[Fe(C4H4O6)(H2O)4]+ (solvent: water) (octahedral, sextet, ligand bound by 1 alcohol O and 1 carboxyl O, protonated at alcohol O and carboxyl O; ligand, in any protonation state: L-tartrate) was studied in B3LYP-D4/C-PCM with no outer waters, where its bond length from Fe to the ligand's alcohol O equals 1.853 Å, its bond length from Fe to the ligand's carboxyl O equals 1.987 Å, its shortest bond length from Fe to water equals 2.097 Å and its longest bond length from Fe to water equals 2.140 Å.
A Ga atom (bonded to 4 O; 3.83 Å from the defect) at interstitial H (charge +1; as a hydroxyl; nearest metals In at 2.6 Å, In at 2.6 Å, Ga at 2.8 Å, In at 2.8 Å and In at 3.2 Å) in a-In-Ga-O (cation ratio In:Ga = 3:1) was studied in DFT-r2SCAN (remark: such values missed their lab check; a learned potential made the glass; includes a lasting rearrangement of the glass), where its quadrupole coupling C_Q of ⁷¹Ga equals -10.9 MHz and its field-gradient asymmetry η equals 0.86.